compound	space group	functional	longest Te–neighbour distance in the first coordination sphere [Å]
orthorhombic ordered InTe0.5S0.5	No. 69	LDA	2.791